Calculated properties

Task: estimate the r²SCAN result for ThTiN3 in Pbam.
Answer: formation energy from the elements -1.59 eV atom⁻¹

Q: What does r²SCAN give for CaAg3Si2 in P6/mmm?
A: The average volume per atom is 19.2 Å^3/atom.